At the GGA-PBEsol level, Hf2Fe6B (No. 225) shows an E_f of -0.21 eV per atom. At the HSE level, SrAuS2 (No. 12) shows an E_f of -1.16 eV per atom. At the HSE level, Hf2Ti2Cu3 (No. 156) shows an E_f of 0.05 eV per atom. At the GGA-PBEsol level, Co3AgNi4 (No. 123) shows an E_f of 0.10 eV per atom. At the MS0 level, ZrNbMo2Si2 (Pmn21) (remark: doubtful: it includes the strain energy of another functional's geometry) shows an E_f of -0.52 eV per atom. At the r2SCAN+rVV10 level, Pt3AgCu2Al2 (No. 47) shows an E_f of -0.56 eV per atom. At the r²SCAN level, In6P3BiSb2 (No. 156) shows an E_f of -0.20 eV per atom. At the r²SCAN level, GdHfN2 (R-3m) shows an E_f of -1.98 eV per atom.